Computed values

regular Al-O bond near the interface of Al2O3 on cation-terminated In0.5Ga0.5As(001), 1.3 Å into the amorphous Al2O3 from interface 1, the upper cation-terminated (001) face of In0.5Ga0.5As against Al2O3, total charge 0, reaction: among the atoms of Al-O + H2, a step that breaks Ga-O, O-Al, O-Al and H-H and forms Ga-H, In-O and O-H
functional: DFT (r2SCAN)
remark: one path at one site in one model; a more direct path may be much lower; the start differs between HSE06 and r2SCAN; not checked against measurements
Ea,fwd: 1.77 eV

unsaturated bond on a Si atom bonded to three C atoms, close to the interface of SiO2 on 4H-SiC(11-20), 0.8 Å into the 4H-SiC from interface 1, total charge 0, reaction: Si• + H2 → Si-H + H
functional: LC-ωPBE
remark: one path at one site in one model; the same calculation in HSE06 missed its lab check
Ea,fwd: 0.67 eV
back-reaction barrier, Eb,rev: 0.17 eV
ΔE_rxn: 0.50 eV

regular Si-O bond near the interface of SiO2 on GaN(1-100), 1.3 Å into the amorphous SiO2 from interface 1, total charge 0, reaction: Si-O + H2 → Si-H + H-O
functional: hybrid DFT (HSE06)
remark: one path at one site in one model; not checked against measurements
Ea,fwd: 2.86 eV
back-reaction barrier, Eb,rev: 1.41 eV
ΔE_rxn: 1.45 eV

threefold-coordinated Ge atom with one dangling bond and three Ge neighbours, near the interface between Al2O3 and Ge(001), 0.7 Å into the Ge from interface 1, the upper (001) face of Ge against Al2O3, total charge 0, reaction: Ge-H → bare Ge + H in a nearby bond
functional: hybrid DFT (HSE06)
remark: one path at one site in one model; the bonds that change differ from those named; may include a change elsewhere in the stack; more than one step, with one saddle converged; not checked against measurements
Ea,fwd: 1.24 eV
back-reaction barrier, Eb,rev: 0.38 eV

a regular Ga-O bond near the interface of amorphous Al2O3 on amorphous In3GaZn2O8, 0.4 Å into the amorphous Al2O3 from interface 1, total charge 0, reaction: Ga-O + H2O → Ga-OH + H-O
functional: DFT (r2SCAN)
remark: one path at one site in one model; may include a change elsewhere in the stack; not checked against measurements
Ea,fwd: 0.92 eV

SiO2 on Si0.75Ge0.25(001) with the in-plane lattice parameter of the Si0.75Ge0.25 fixed to that of Si, Si dangling bond (backed by two Si and one Ge, a model of the Pb1 centre) near the interface, 1.0 Å into the Si0.75Ge0.25 from interface 1, total charge 0, reaction: Si-H + HF → Si-F + H2
functional: HISS
remark: one path at one site in one model; the reactants have a lower arrangement; not checked against measurements
Ea,fwd: 1.76 eV

oxygen vacancy (V_O) close to the interface between amorphous SiO2 and amorphous InGaZnO4 (model 2), 3.2 Å into the amorphous InGaZnO4 from interface 1, total charge +1, reaction: H in the O vacancy → the vacancy + H on a nearby anion
functional: hybrid DFT (HSE06)
remark: one path at one site in one model; an end point may not be fully relaxed; not checked against measurements
Ea,fwd: 1.30 eV
back-reaction barrier, Eb,rev: 0.45 eV
ΔE_rxn: 0.85 eV

oxygen vacancy (V_O) in the vicinity of the β-Ga2O3(-201)/amorphous Al2O3 interface, 3.1 Å into the amorphous Al2O3 from interface 1, total charge +1, reaction: H in the O vacancy → the vacancy + H on a nearby anion
functional: DFT (r2SCAN)
remark: one path at one site in one model; the reactants have a lower arrangement; not checked against measurements
Ea,fwd: 3.02 eV
ΔE_rxn: 2.85 eV